Calculated properties

[r²SCAN] HfGeTi2O8 in #3, -1.2% biaxial strain in the (001) plane: volume per atom = 11.7 A^3/atom